| Formula | Space group | Case | Functional | Remark | Ballistic conductance per width (Fermi level shifted by -0.2 eV) [G₀/nm] | Ballistic conductance per width (Fermi level shifted by -0.1 eV) [G₀/nm] | Ballistic conductance per width (Fermi level shifted by +0.1 eV) [G₀/nm] | Ballistic conductance per width (Fermi level shifted by +0.2 eV) [G₀/nm] |
|---|---|---|---|---|---|---|---|---|
| Ta2Si (ditantalum silicide) | I4/mcm | substrate-free layer, 0.41 nm thick, parallel to the (100) plane, 4 atomic planes, both outermost planes Si, [001] transport at 300 K | RPBE on rescaled r²SCAN geometries | not checked against measurements | 4.84 | 4.83 | 3.76 | 4.01 |
| MoSi2 (molybdenum disilicide) | I4/mmm | substrate-free layer, 0.59 nm thick, parallel to the (101) plane, 6-atomic-layer slab, both surfaces Si-terminated, unrelaxed spacing of 0.99 Å to the subsurface Mo layer, ordered N adlayer (7.4 atoms/nm²) on the top surface, T = 300 K, transport along [010] | RPBE on rescaled r²SCAN geometries | not checked against measurements; partly reconstructed from the ideal cut; functionals differ widely on its moments | 4.99 | 4.72 | 4.25 | 4.76 |